Computed values

- monoclinic Ag2Na3F4Br (space group No. 8): DFT-r2SCAN highest zone-centre vibration of the computed cell 320.0 cm⁻¹